DFT results

1. MgCdHg3S5 in R3m: DFT-r2SCAN hole mass (harmonic mean over directions) 0.214 m_e
2. calcium pyrovanadate (Ca2V2O7) in No. 12: DFT-HSE06 (remark: doubtful) hole mass (harmonic mean over directions) 3.995 m_e
3. Al4GaInP6 in No. 1: DFT (LDA) hole mass (harmonic mean over directions) 0.291 m_e
4. K2Sb2STe3 in No. 1: DFT-PBEsol hole mass (harmonic mean over directions) 0.345 m_e
5. Hg2Cd3Se2Te3 in No. 8: DFT-r2SCAN hole mass (harmonic mean over directions) 0.158 m_e
6. LiNaTeF6 in No. 149: DFT (LDA) hole mass (harmonic mean over directions) 1.666 m_e
7. PdRb2H4 in No. 139: DFT-HSE06 (remark: doubtful) hole mass (harmonic mean over directions) 8.127 m_e
8. VCu3SSe3 in No. 160: DFT-HSE06 hole mass (harmonic mean over directions) 0.584 m_e, shear modulus (Hill average) 20.95 GPa, Young's modulus (Hill average) 52.26 GPa, elastic constant C11 61.46 GPa, elastic constant C12 19.17 GPa, elastic constant C13 23.16 GPa
9. Sr2TaNbO7 in Amm2: DFT-r2SCAN (remark: doubtful) hole mass (harmonic mean over directions) 2.812 m_e
10. bismuth selenide bromide (BiSeBr) in No. 156, two-dimensional structure, 4L: DFT (LDA) hole mass (harmonic mean over directions) 1.515 m_e
11. ordered In0.5Ga0.5Se in No. 156: rev-vdW-DF2 (remark: doubtful: the gap is so narrow that the bands may be inverted) hole mass (harmonic mean over directions) 0.080 m_e
12. gallium(III) fluoride (GaF3) in No. 166: TASK (remark: doubtful) hole mass (harmonic mean over directions) 2.565 m_e
13. SnMg2SiP4 in No. 82: DFT (LDA) hole mass (harmonic mean over directions) 0.419 m_e
14. PdRbCsSe2 in No. 12: r²SCAN+SOC (remark: doubtful) hole mass (harmonic mean over directions) 1.432 m_e
15. MgPSe3 in R-3, sheet, 1 layer: r²SCAN+D3(BJ) hole mass (harmonic mean over directions) 0.555 m_e
16. Pt3SeS5 in Cm: r²SCAN+rVV10 (remark: doubtful) hole mass (harmonic mean over directions) 0.550 m_e
17. Pb4CaTe4Se in No. 87: SG4 hole mass (harmonic mean over directions) 0.191 m_e
18. ordered MgSe0.5Te0.5 in No. 123: DFT-PBEsol (remark: doubtful) hole mass (harmonic mean over directions) 0.315 m_e
19. CaTlSCl in R3m: rev-vdW-DF2 hole mass (harmonic mean over directions) 0.678 m_e
20. PdP2S6 in C2, sheet, 3 layers: DFT-r2SCAN hole mass (harmonic mean over directions) 0.669 m_e
21. SrO4Cl2 in Ccce, sheet, 1 layer: r²SCAN+D3(BJ) hole mass (harmonic mean over directions) 3.360 m_e
22. SnCdAg2S4 in No. 31: DFT-r2SCAN hole mass (harmonic mean over directions) 0.400 m_e
23. FeGaAl in I4mm: MGGAC hole mass (harmonic mean over directions) 0.277 m_e
24. boron subphosphide (B6P) in No. 166: DFT-PBEsol hole mass (harmonic mean over directions) 0.718 m_e, highest zone-centre vibration of the computed cell 1057 cm⁻¹